Computed values

formula; symmetry; system; theory; remark; result
Ba2Lu2O5; Ima2; holes; r2SCAN + spin-orbit coupling; -; "thermoelectric power (TEP) at 300 K with doping of 1e+18 per cubic centimetre 576 μV K⁻¹; thermoelectric power (TEP) at 300 K with doping of 1e+19 per cubic centimetre 378 μV K⁻¹; thermoelectric power (TEP) at 300 K with doping of 1e+20 per cubic centimetre 185 μV K⁻¹; thermoelectric power (TEP) at 300 K with doping of 1e+21 per cubic centimetre 72 μV K⁻¹"
ZnInAsSe; R3m; conduction electrons; r2SCAN + spin-orbit coupling; The undoped crystal's own electrons and holes change the coefficient by 10 μV/K or more up to 10¹⁸ per cm³ at 900 K, and the second set's often at heavier doping and lower temperature too. Those values hang on the gap, and on giving electrons and holes the same relaxation time. r2SCAN usually makes a gap too narrow. HSE06 gives these bands a gap of 0.90 eV; "thermoelectric power (TEP) at 300 K with doping of 1e+18 per cubic centimetre -167 μV K⁻¹; thermoelectric power (TEP) at 300 K with doping of 1e+19 per cubic centimetre -54 μV K⁻¹"
BaSr2AsN; P4/mmm; mobile holes (h⁺); r2SCAN + spin-orbit coupling; The undoped crystal's own electrons and holes change the coefficient by 10 μV/K or more up to 10¹⁹ per cm³ at 300 K, up to 10²⁰ at 600 K and up to 10²⁰ at 900 K, and the second set's often at heavier doping and lower temperature too. Those values, of which some even have their sign reversed, hang on the gap, and on giving electrons and holes the same relaxation time. r2SCAN usually makes a gap too narrow. HSE06 gives these bands a gap of 0.50 eV; "thermoelectric power (TEP) at 300 K with doping of 1e+18 per cubic centimetre 10 μV K⁻¹; thermoelectric power (TEP) at 300 K with doping of 1e+19 per cubic centimetre 205 μV K⁻¹; thermoelectric power (TEP) at 300 K with doping of 1e+20 per cubic centimetre 102 μV K⁻¹; thermoelectric power (TEP) at 300 K with doping of 1e+21 per cubic centimetre 50 μV K⁻¹"
RuAsTe; P21/c; conduction electrons; HSE06 + spin-orbit coupling; -; "thermoelectric power (TEP) at 300 K with doping of 1e+18 per cubic centimetre -537 μV K⁻¹; thermoelectric power (TEP) at 300 K with doping of 1e+19 per cubic centimetre -344 μV K⁻¹; thermoelectric power (TEP) at 300 K with doping of 1e+20 per cubic centimetre -187 μV K⁻¹; thermoelectric power (TEP) at 300 K with doping of 1e+21 per cubic centimetre -82 μV K⁻¹"
β-CsPbBr3; -; conduction electrons; HSE06 + spin-orbit coupling; -; "thermoelectric power (TEP) at 300 K with doping of 1e+18 per cubic centimetre -292 μV K⁻¹; thermoelectric power (TEP) at 300 K with doping of 1e+19 per cubic centimetre -121 μV K⁻¹; thermoelectric power (TEP) at 300 K with doping of 1e+20 per cubic centimetre -37 μV K⁻¹"
YAgSeS; P21; conduction electrons; r2SCAN + spin-orbit coupling; -; "thermoelectric power (TEP) at 300 K with doping of 1e+18 per cubic centimetre -393 μV K⁻¹; thermoelectric power (TEP) at 300 K with doping of 1e+19 per cubic centimetre -204 μV K⁻¹; thermoelectric power (TEP) at 300 K with doping of 1e+20 per cubic centimetre -72 μV K⁻¹; thermoelectric power (TEP) at 300 K with doping of 1e+21 per cubic centimetre -52 μV K⁻¹"
cryolite-type Na3GaF6; -; mobile holes (h⁺); r2SCAN + spin-orbit coupling; The holes are so heavy that they may hop rather than move in bands, which the calculation assumes; "thermoelectric power (TEP) at 300 K with doping of 1e+18 per cubic centimetre 837 μV K⁻¹; thermoelectric power (TEP) at 300 K with doping of 1e+19 per cubic centimetre 639 μV K⁻¹; thermoelectric power (TEP) at 300 K with doping of 1e+20 per cubic centimetre 440 μV K⁻¹; thermoelectric power (TEP) at 300 K with doping of 1e+21 per cubic centimetre 241 μV K⁻¹"
ZnTe; F-43m; electrons; HSE06 + spin-orbit coupling; -; "thermoelectric power (TEP) at 300 K with doping of 1e+18 per cubic centimetre -225 μV K⁻¹; thermoelectric power (TEP) at 300 K with doping of 1e+19 per cubic centimetre -77 μV K⁻¹; thermoelectric power (TEP) at 300 K with doping of 1e+20 per cubic centimetre -71 μV K⁻¹"
zirconium titanium nickel antimonide (ZrTi2Ni4Sb4); I-42m; mobile holes (h⁺); r2SCAN + spin-orbit coupling; The undoped crystal's own electrons and holes change the coefficient by 10 μV/K or more up to 10¹⁸ per cm³ at 600 K and up to 10¹⁹ at 900 K, and the second set's often at heavier doping and lower temperature too. Those values, of which some even have their sign reversed, hang on the gap, and on giving electrons and holes the same relaxation time. HSE06 gives these bands a gap of 0.92 eV; "thermoelectric power (TEP) at 300 K with doping of 1e+18 per cubic centimetre 706 μV K⁻¹; thermoelectric power (TEP) at 300 K with doping of 1e+19 per cubic centimetre 508 μV K⁻¹; thermoelectric power (TEP) at 300 K with doping of 1e+20 per cubic centimetre 311 μV K⁻¹; thermoelectric power (TEP) at 300 K with doping of 1e+21 per cubic centimetre 128 μV K⁻¹"
B2 RbBr; -; mobile holes (h⁺); HSE06 + spin-orbit coupling; -; "thermoelectric power (TEP) at 300 K with doping of 1e+18 per cubic centimetre 738 μV K⁻¹; thermoelectric power (TEP) at 300 K with doping of 1e+19 per cubic centimetre 540 μV K⁻¹; thermoelectric power (TEP) at 300 K with doping of 1e+20 per cubic centimetre 345 μV K⁻¹; thermoelectric power (TEP) at 300 K with doping of 1e+21 per cubic centimetre 172 μV K⁻¹"
BeCN2; I-42d; mobile holes (h⁺); r2SCAN + spin-orbit coupling; -; "thermoelectric power (TEP) at 300 K with doping of 1e+18 per cubic centimetre 697 μV K⁻¹; thermoelectric power (TEP) at 300 K with doping of 1e+19 per cubic centimetre 499 μV K⁻¹; thermoelectric power (TEP) at 300 K with doping of 1e+20 per cubic centimetre 301 μV K⁻¹; thermoelectric power (TEP) at 300 K with doping of 1e+21 per cubic centimetre 116 μV K⁻¹"
ScSbSe3; P21/m; mobile holes (h⁺); r2SCAN + spin-orbit coupling; The undoped crystal's own electrons and holes change the coefficient by 10 μV/K or more up to 10¹⁸ per cm³ at 900 K, and the second set's often at heavier doping and lower temperature too. Those values hang on the gap, and on giving electrons and holes the same relaxation time. r2SCAN usually makes a gap too narrow. HSE06 gives these bands a gap of 1.08 eV; "thermoelectric power (TEP) at 300 K with doping of 1e+18 per cubic centimetre 435 μV K⁻¹; thermoelectric power (TEP) at 300 K with doping of 1e+19 per cubic centimetre 240 μV K⁻¹; thermoelectric power (TEP) at 300 K with doping of 1e+20 per cubic centimetre 80 μV K⁻¹; thermoelectric power (TEP) at 300 K with doping of 1e+21 per cubic centimetre 19 μV K⁻¹"
SnTeSe4; P2/m; holes; r2SCAN + spin-orbit coupling; The undoped crystal's own electrons and holes change the coefficient by 10 μV/K or more up to 10²⁰ per cm³ at 300 K, up to 10²⁰ at 600 K and up to 10²¹ at 900 K, and the second set's often at heavier doping and lower temperature too. Those values hang on the overlap, and on giving electrons and holes the same relaxation time. r2SCAN can close a real gap. HSE06 gives these bands a gap of 0.22 eV; "thermoelectric power (TEP) at 300 K with doping of 1e+18 per cubic centimetre 54 μV K⁻¹; thermoelectric power (TEP) at 300 K with doping of 1e+19 per cubic centimetre 79 μV K⁻¹; thermoelectric power (TEP) at 300 K with doping of 1e+20 per cubic centimetre 155 μV K⁻¹; thermoelectric power (TEP) at 300 K with doping of 1e+21 per cubic centimetre 72 μV K⁻¹"
CaV2O2F8; C2/m; mobile holes (h⁺); r2SCAN + spin-orbit coupling; -; "thermoelectric power (TEP) at 300 K with doping of 1e+18 per cubic centimetre 758 μV K⁻¹; thermoelectric power (TEP) at 300 K with doping of 1e+19 per cubic centimetre 559 μV K⁻¹; thermoelectric power (TEP) at 300 K with doping of 1e+20 per cubic centimetre 361 μV K⁻¹; thermoelectric power (TEP) at 300 K with doping of 1e+21 per cubic centimetre 169 μV K⁻¹"
TlBa2SbO6; Fm-3m; mobile holes (h⁺); HSE06 + spin-orbit coupling; -; "thermoelectric power (TEP) at 300 K with doping of 1e+18 per cubic centimetre 686 μV K⁻¹; thermoelectric power (TEP) at 300 K with doping of 1e+19 per cubic centimetre 488 μV K⁻¹; thermoelectric power (TEP) at 300 K with doping of 1e+20 per cubic centimetre 292 μV K⁻¹; thermoelectric power (TEP) at 300 K with doping of 1e+21 per cubic centimetre 129 μV K⁻¹"
silver scandium vanadium oxide (AgScV2O7); C2; conduction electrons; HSE06 + spin-orbit coupling; -; "thermoelectric power (TEP) at 300 K with doping of 1e+18 per cubic centimetre -673 μV K⁻¹; thermoelectric power (TEP) at 300 K with doping of 1e+19 per cubic centimetre -475 μV K⁻¹; thermoelectric power (TEP) at 300 K with doping of 1e+20 per cubic centimetre -280 μV K⁻¹; thermoelectric power (TEP) at 300 K with doping of 1e+21 per cubic centimetre -108 μV K⁻¹"